1. HfAg (P21/m): GGA-PBEsol (remark: doubtful: it relaxed to a cell whose proportions differ from the given one's by over 8%) density of states within about 0.2 eV of the Fermi level 1.088 states/eV per atom, mean Fermi velocity 2.344 10⁵ m/s, shear modulus (Hill average) 29.70 GPa, Young's modulus (Hill average) 82.41 GPa, Drude plasma energy (mean over directions) 3.601 eV, resistivity times mean free path, ρλ (mean over directions) 12.18 10⁻¹⁶ Ω m²